Simulation summary

monoclinic C5Cl3MnO5Sn (P21/c), under biaxial strain of +2% in the (001) plane by HSEsol → electron effective mass 1.71 m0